First-principles data

| crystal | case | functional | remark | result |
|---|---|---|---|---|
| amorphous Si2N2O | reaction Si-O + H2O → Si-OH + H-O of one molecule with one Si-O bond, lowest found in a search over such bonds | rev-vdW-DF2 on r²SCAN+rVV10 geometries | the same calculation in r2SCAN+rVV10 missed its lab check on reaction energies; a learned potential made the glass | energy of the product minus that of the free molecule plus the empty glass -0.70 eV |
| gaseous ScF | name: scandium monofluoride | ωB97M-V without VV10//ωB97X-D3(BJ) | spin-contaminated | permanent electric dipole moment 2.47 D |
| Mo self-diffusion along the Σ11 (113)[1-10] symmetric tilt grain boundary in bcc Mo | - | RPBE | the same calculation in r2SCAN missed its lab check | Q = E_f + Em along [1-10] (E_f = 0 if no defect must form) 1.92 eV; Q = E_f + Em along [33-2] (E_f = 0 if no defect must form) 2.14 eV; activation energy in the easiest direction minus the bulk value -2.03 eV |
| BCC Fe asymmetric tilt GB (Σ3, GB planes (552)/(112), tilt axis [1-10]) | - | DFT-r2SCAN | not checked against measurements | W_sep (perfect crystal, cleaved on the boundary planes) 5.22 J/m^2 |
| amorphous InGaZnO_x (In/Ga/Zn molar ratio 1/2/1) | Ga atom (bonded to 5 O; 3.30 Å from the defect) at interstitial H (charge -1; as H on metal; nearest metals Zn at 1.6 Å, In at 2.2 Å, Ga at 2.2 Å, Ga at 3.3 Å and Zn at 3.6 Å) | HSE06 on r²SCAN geometries | such values missed their lab check; a learned potential made the glass; usually not the lowest form at this charge; includes a lasting rearrangement of the glass | NQCC C_Q for Ga-71 -14.7 MHz |
| bare Ru(0001) | surface Ru atom (bonded to 9 Ru, and to In of the adsorbate; level with the adsorbate-free surface's top heavy atom; one of 3 alike) beside reacted InMe3 (split into CH3In (on Ru) and 2 × CH3 (on Ru)), coverage 0.99 per nm² | r²SCAN ΔSCF on r²SCAN+rVV10 geometries | its lab check passed, but had no case like this; other products may be lower | ruthenium 3d5/2 electron binding energy below the Fermi level after calibration against a single experimental peak 279.61 eV; ruthenium 3d5/2 core-electron binding energy shift (ΔCEBE) from the same level in the substrate -0.38 eV; initial-state term of ΔEB(Ru 3d5/2) relative to the substrate line -0.35 eV; Ru 3d5/2 final-state shift vs. the substrate line -0.03 eV |
| non-crystalline InGaZnO4 formed by cooling at 270 kelvin per picosecond | O atom (bonded to 4 Zn; 2.74 Å from the defect) at an O vacancy holding two H (charge +2; as one H on metal and a hydroxyl; the missing O was bonded to 2 In and 1 Ga; nearest metals Ga at 1.8 Å, In at 2.4 Å, Zn at 2.9 Å, In at 3.0 Å and In at 3.7 Å) | DFT-r2SCAN | not checked against measurements; a learned potential made the glass; without the cell's charged background, about 0.2 eV higher per unit of positive charge; with the core hole its sign may differ | initial-state O 1s core-level binding energy shift relative to the O average in the defect-free film -0.06 eV; O 1s binding energy shift in the initial-state approximation, relative to the same atom without the defect 0.09 eV |
| the gas-phase dissociation ReO2(OMe) → ReO2 + OCH3 | - | PBE0-D3(BJ)//ωB97X-D3(BJ) | not checked against measurements | bond dissociation energy at 0 K 4.62 eV |
| aqueous conversion of [Fe(C2H3N3)(H2O)5]³⁺ (octahedral, sextet, ligand bound by 1 ring N, protonated at ring N) to [Fe(C2H3N3)(H2O)6]³⁺ (pentagonal bipyramidal, sextet, ligand bound by 1 ring N, protonated at ring N) | balanced by liquid water; ligand, in any protonation state: 1,2,4-triazole | r²SCAN-D4/SMD//B3LYP-D4 with no outer waters | not checked against measurements | standard Gibbs energy change at 25 °C 26.6 kJ/mol |
| dissociative attachment process e + TiCl3(NH3) → Cl⁻ + TiCl2(NH3) in the gas phase | - | CCSD(T)//ωB97X-D3(BJ) | not checked against measurements; some of this molecule's thresholds have a large triples correction | thermodynamic energy threshold E_thr at 0 K 1.06 eV |
| surface reaction CH2CCH_ads → CH2C_ads + CH_ads over Co(0001) | - | rev-vdW-DF2 | this method missed its lab check | intrinsic activation energy of the surface step, from the adsorbed reactant 1.04 eV |
| corundum (Al2O3) | Pd_Al, total magnetic moment 1 μB for q = -2 and 0 μB for q = -3 | HSE06 + one-dimensional multiphonon theory | the carrier changes its orbital on the way; other routes probably dominate; such values missed their lab check badly, and real capture can be far faster | direct MPE electron capture cross section at 300 K (initial charge -2) 2.3e-21 cm²; direct MPE electron capture cross section at 150 K (initial charge -2) 1.9e-22 cm²; direct MPE electron capture cross section at 450 K (initial charge -2) 6.9e-21 cm²; electron capture coefficient Cn at 300 K by direct multiphonon capture, initial charge state -2 4.4e-14 cm³/s; thermal activation energy of σn near 300 K, electron capture at q = -2 0.08 eV |
| amorphous SiO2 with 4.1 OH/nm² | MoO2Cl2 adsorbed on a full inhibitor layer of 1,3-diisopropylimidazol-2-ylidene (bound by IiPr + H* → C9H17N2*; 0.7 per nm²), 1.45 nm² surface unit cell | r²SCAN+rVV10 | one patch of a glass that a learned potential made; the slab has a lower form | closest approach of the molecule's Cl to any surface H atom 1.97 Å; closest approach of the molecule's Mo to any surface O atom 1.94 Å; height of the precursor's Mo relative to the undisturbed layer's topmost non-H atom -1.0 Å; net Bader charge of the adsorbed molecule -0.26 e |
| substitutional Cl on the Si site at the Si-terminated CoSi2(111)/β-Si3N4(0001) coincidence interface | area per solute 0.49 nm², supercell with 4:1 surface cells, rotation angle 0°, in-plane strains in Si3N4 of -1.2% and -1.2% | DFT-r2SCAN | not checked against measurements; an idealized interface, with no sites tried inside the Si3N4 | impurity segregation energy at the most favourable site with respect to a substitutional lattice site in bulk CoSi2 (negative = exothermic) -0.55 eV |
| gas-phase reaction Ta(NtBu)(NEtMe)3 → Ta(NtBu)(NEtMe)2 + NEtMe | - | a collision-limit estimate on ωB97M-V//PBE0-D3(BJ) | not checked against measurements | common logarithm of an upper bound on the high-pressure-limit rate constant in s⁻¹ at 200 °C -20.9; common logarithm of an upper bound on the high-pressure-limit rate constant in s⁻¹ at 300 °C -13.6; common logarithm of an upper bound on the high-pressure-limit rate constant in s⁻¹ at 400 °C -8.5 |
| Ta(HF)NF4 on N-terminated ε-TaN(10-11) | - | optB88-vdW//rev-vdW-DF2 | the same calculation in rev-vdW-DF2 missed its lab check; some starts fell apart, so it may be short-lived | formation energy relative to Ta(s), HF(g), NH3(g) and H2(g) -8.55 eV |